Calculated properties

Formula & Symmetry & Functional & Bulk modulus [GPa] \\
\hline
tetragonal Al$_{5}$AuLa & P4/mmm & r²SCAN & 80 \\
Pd6SnTeS & I4mm & r²SCAN & 117 \\